First-principles data

Compound & Space group & Case & Theory & Remark & Result \\
\hline
dimolybdenum nitride & I4$_{1}$/amd & vacancy-assisted tungsten migration, Mo-site substitutional–vacancy pair, vacancy also on the Mo site & DFT-r2SCAN & not checked against measurements; the host's order may not be its lowest; the perfect host can distort, which makes this less sure; a lower path may be missing; activation energies built on it missed their lab check & migration energy along [100] 2.64 eV; E$_{saddle}$,max (solute hops) − E$_{min}$ (solute–vacancy pair) 2.35 eV \\
ferroelectric orthorhombic hafnium oxide & - & oxygen-vacancy-assisted migration of oxygen-site sulfur, path: the lowest for long-range travel along one line, charge +2 & DFT-HSE06 & not checked against measurements & migration energy barrier 1.65 eV \\
self-adatom on the (311) surface of face-centered cubic iridium & - & unreconstructed surface & DFT-r2SCAN & this method missed its lab check; uses lower magnetic states in which it wasn't relaxed & migration barrier along [0$\bar{1}$1] 1.00 eV; E$_{f}$ + E$_{m}$ for diffusion parallel to [0$\bar{1}$1] 1.53 eV; diffusion barrier E$_{m}$ perpendicular to [0$\bar{1}$1] 1.58 eV; diffusion activation energy E$_{A}$ ⊥ [0$\bar{1}$1] (formation plus migration) 2.11 eV \\
hafnium nitride & Fm$\bar{3}$m & vacancy-assisted silver migration, Hf-site substitutional–vacancy pair, vacancy also on the Hf site & DFT-r2SCAN & not checked against measurements; activation energies built on it missed their lab check & migration energy for three-dimensional diffusion 3.64 eV; E$_{saddle}$,max (solute hops) − E$_{min}$ (solute–vacancy pair) 0.53 eV \\
diffusion of the Ni self-interstitial along the (101) twin boundary in MnP-type NiSi & - & - & DFT-PBEsol & not checked against measurements; a path might leave an antisite behind & migration barrier along [$\bar{1}$01] 2.03 eV; migration barrier along the easiest direction, referenced to bulk -1.80 eV; migration barrier in the easiest direction minus the bulk's, plus the segregation energy -3.33 eV \\
diffusion of the Mo self-interstitial in bulk tetragonal MoSi2 & - & - & r²SCAN+rVV10 & the same calculation in r2SCAN missed its lab check & activation energy for migration 1.38 eV \\
tungsten mononitride & Pm$\bar{3}$m & interstitial zinc (Zn$_{\mathrm{i}}$) diffusion & PBEsol on r²SCAN geometries & not checked against measurements & migration energy for three-dimensional diffusion 5.14 eV; highest saddle-point energy along the Zn diffusion path relative to bulk Zn 6.75 eV \\
Al adatom on the La-terminated C15 Al$_{2}$La(331) surface & - & most stable termination, unreconstructed & DFT-PBEsol & the same calculation in r2SCAN missed its lab check on pure metals' adatoms; this ideal face wouldn't be stable in equilibrium & migration barrier along [$\bar{1}$10] 1.13 eV; transition-state energy above the lowest-lying metastable state on the migration path along [$\bar{1}$10] 0.75 eV \\
wurtzite GaN & P63mc & Sn migration by the vacancy mechanism, path: the lowest for long-range travel within one plane, on Ga's site, paired with a vacancy of Ga, charge -2 & DFT-r2SCAN & not checked against measurements & migration energy barrier 2.41 eV \\
anatase TiO2 & I41/amd & Na migration by the interstitial mechanism, path: the lowest for long-range travel, charge +1 & DFT-HSE06 & not checked against measurements & migration energy barrier 0.52 eV; activation volume for migration (positive when the barrier increases with pressure) 3.0 Å³; biaxial strain sensitivity of the activation energy for migration, (001) plane, tension positive 42 meV/%; minimum strain derivative of the migration barrier over orientations, uniaxial stress along [100] (tensile strain positive) -86 meV/%; maximum strain derivative of the migration barrier over orientations, uniaxial stress along [100] (tensile strain positive) 120 meV/% \\
Al vacancy on Al-terminated D023 Al3Zr(112) & - & most stable termination, unreconstructed & DFT-PBEsol & the same calculation in r2SCAN missed its lab check on pure metals' adatoms & migration barrier along [$\bar{1}$10] 0.72 eV; E$_{f}$ + E$_{m}$, diffusion ∥ [$\bar{1}$10], stoichiometric, 300 °C 1.99 eV \\
diamond-cubic germanium & - & interstitial tantalum (Ta$_{\mathrm{i}}$) diffusion, path: the lowest for long-range travel, charge +2 & DFT-PBEsol & - & migration energy barrier 1.34 eV \\
aluminum interstitial migrating along the Σ5 (310)[001] symmetric tilt boundary in a bicrystal of CsCl-type RhAl & - & - & RPBE & not checked against measurements; may depend on the cell's width & migration barrier along [1$\bar{3}$0] 2.92 eV; migration barrier along the easiest direction, referenced to bulk 0.97 eV; migration barrier in the easiest direction minus the bulk's, plus the segregation energy -5.81 eV \\
NiSi2 & Fm-3m & interstitial Ni & DFT-PBEsol & the same calculation in r2SCAN missed its lab check on diffusion in compounds & migration energy barrier 1.57 eV \\
HfB2 & P6/mmm & Ru migration by the vacancy mechanism, on Hf's site, paired with a vacancy of Hf & PBEsol on r²SCAN geometries & not checked against measurements; a lower path may be missing; activation energies built on it missed their lab check & migration energy in the (001) plane 5.69 eV; E$_{saddle}$,max (solute hops) − E$_{min}$ (solute–vacancy pair) 4.31 eV \\
scandium trialuminide & Pm$\bar{3}$m & vacancy-assisted manganese migration, Al-site substitutional–vacancy pair, vacancy also on the Al site & DFT-r2SCAN & not checked against measurements; activation energies built on it missed their lab check & migration energy for three-dimensional diffusion 1.15 eV; E$_{saddle}$,max (solute hops) − E$_{min}$ (solute–vacancy pair) 1.07 eV \\
diffusion of the Cu vacancy along the (211) twin boundary in θ-CuAl2 & - & - & DFT-r2SCAN & not checked against measurements & migration barrier along [01$\bar{1}$] 0.79 eV; in-plane migration barrier perpendicular to [01$\bar{1}$] 0.79 eV; migration barrier along the easiest direction, referenced to bulk -0.05 eV; migration barrier in the easiest direction minus the bulk's, plus the segregation energy -0.39 eV \\
zinc-blende SiGe & F-43m & Ag migration by the interstitial mechanism, an ordered alloy, path: the lowest for long-range travel, charge +1 & DFT-PBEsol & not checked against measurements & migration energy barrier 0.42 eV; activation volume for migration (positive when the barrier increases with pressure) 3.2 Å³; biaxial strain sensitivity of the activation energy for migration, (001) plane, tension positive -20 meV/%; minimum strain derivative of the migration barrier over orientations, uniaxial stress along [110] (tensile strain positive) -25 meV/%; maximum strain derivative of the migration barrier over orientations, uniaxial stress along [110] (tensile strain positive) 5 meV/% \\
CuAu-type In$_{0.5}$Ga$_{0.5}$As & - & interstitial chromium (Cr$_{\mathrm{i}}$) diffusion, an ordered alloy, path: the lowest for long-range travel within one plane, charge +1 & DFT-r2SCAN & not checked against measurements & migration energy barrier 0.37 eV \\
niobium disilicide & P6$_{2}$22 & Nb_Si-V_Si pair & RPBE & the same calculation in r2SCAN missed its lab check on diffusion in compounds & activation energy for migration along [001] 1.62 eV; defect formation energy plus migration barrier along the c axis, stoichiometric crystal at 300 °C 5.64 eV \\
vanadium nitride & P$\bar{6}$m2 & vacancy-assisted copper migration, V-site substitutional–vacancy pair, vacancy also on the V site & RPBE on r²SCAN geometries & not checked against measurements; a structure wasn't relaxed in its final electronic state; activation energies built on it missed their lab check & migration energy in the (001) plane 2.26 eV; upper bound on the migration barrier for three-dimensional diffusion 2.88 eV; E$_{saddle}$,max (solute hops) − E$_{min}$ (solute–vacancy pair) 1.20 eV \\
NiAl & Pm-3m & Cu migration by the vacancy mechanism, on Ni's site, paired with a vacancy of Ni & PBEsol on r²SCAN geometries & not checked against measurements; an upper bound; activation energies built on it missed their lab check & migration energy for three-dimensional diffusion 2.69 eV; E$_{saddle}$,max (solute hops) − E$_{min}$ (solute–vacancy pair) 1.88 eV \\
diffusion of the Si vacancy along the coincidence interface of B20 CoSi(001) with Ti-terminated TiN(111) & - & coincidence-site match of 6:15 surface cells, θ = 0°, TiN strain 1.5%, -2.4% & RPBE & the same calculation in r2SCAN missed its lab check; an idealized interface; not relaxed in its magnetic state; the interface was relaxed in a higher electronic state & migration barrier along [100] 1.39 eV; migration barrier along [010] 1.49 eV; migration barrier along the easiest direction, referenced to bulk 0.47 eV; migration barrier in the easiest direction minus the bulk's, plus the segregation energy -0.33 eV \\
diamond cubic silicon & Fd$\bar{3}$m & silicon-vacancy-assisted migration of silicon-site carbon, path: the lowest for long-range travel, charge 0 & DFT-r2SCAN & a change of spin could lower the barrier & migration energy barrier 2.61 eV \\
lithium aluminide & Fd$\bar{3}$m & V$_{\mathrm{Al}}$ center & DFT-r2SCAN & this method missed its lab check on diffusion in compounds; its lowest form is Li vacancy plus Li on Al's site & migration energy barrier 1.46 eV; migration barrier E$_{m}$ (reference: lowest metastable intermediate on the minimum-energy path) 1.01 eV \\
4H-silicon carbide & - & interstitial copper (Cu$_{\mathrm{i}}$) diffusion, path: the lowest for long-range travel, charge +1 & DFT-HSE06 & not checked against measurements & migration energy barrier 1.69 eV \\
the Al adatom on Al/Ta-terminated D022 Al3Ta(112) & - & ideal cut & DFT-r2SCAN & this method missed its lab check on pure metals' adatoms; uses lower magnetic states in which it wasn't relaxed & migration barrier along [11$\bar{1}$] 0.16 eV; E$_{f}$ + E$_{m}$, diffusion ∥ [11$\bar{1}$], stoichiometric, 300 °C 0.83 eV; diffusion barrier E$_{m}$ perpendicular to [11$\bar{1}$] 0.44 eV; sum of formation and migration energies for diffusion across [11$\bar{1}$], stoichiometric composition at 300 °C 1.11 eV \\
diffusion of the Si self-interstitial along the coincidence interface of tetragonal WSi2(110) with Si-terminated 3C-SiC(111) & - & coincidence-site match of 4:9 surface cells, θ = 0.2°, SiC strain -1.7%, -2.5% & RPBE & the same calculation in r2SCAN missed its lab check; an idealized interface & migration barrier along [$\bar{1}$11] 0.96 eV; in-plane migration barrier perpendicular to [$\bar{1}$11] 0.96 eV; migration barrier along the easiest direction, referenced to bulk 0.55 eV; migration barrier in the easiest direction minus the bulk's, plus the segregation energy -3.20 eV \\
zinc-blende InP & F-43m & Si migration by the interstitial mechanism, path: the lowest for long-range travel, charge +2 & DFT-HSE06 & - & migration energy barrier 1.30 eV \\
tantalum carbide & Fm$\bar{3}$m & vacancy-assisted copper migration, Ta-site substitutional–vacancy pair, vacancy also on the Ta site & PBEsol on r²SCAN geometries & not checked against measurements; activation energies built on it missed their lab check & migration energy for three-dimensional diffusion 4.28 eV; E$_{saddle}$,max (solute hops) − E$_{min}$ (solute–vacancy pair) 0.27 eV \\
TiRu & Pm$\bar{3}$m & vacancy-assisted aluminum migration, Ru-site substitutional–vacancy pair, vacancy also on the Ru site & optB86b-vdW on r²SCAN geometries & not checked against measurements; a structure wasn't relaxed in its final electronic state; an upper bound; activation energies built on it missed their lab check & migration energy for three-dimensional diffusion 4.08 eV; E$_{saddle}$,max (solute hops) − E$_{min}$ (solute–vacancy pair) 2.25 eV \\
Ti adatom on Al/Ti-terminated D022 Al3Ti(112) & - & unreconstructed surface & DFT-PBEsol & the same calculation in r2SCAN missed its lab check on pure metals' adatoms; its lowest form is Ti on Al's site plus Al adatom; uses lower magnetic states in which it wasn't relaxed; this ideal face wouldn't be stable in equilibrium & diffusion barrier E$_{m}$ perpendicular to [11$\bar{1}$] 1.07 eV; sum of formation and migration energies for diffusion across [11$\bar{1}$], stoichiometric composition at 300 °C 3.16 eV; migration energy barrier E$_{m}$ across [11$\bar{1}$] with respect to the path's lowest metastable configuration 0.64 eV \\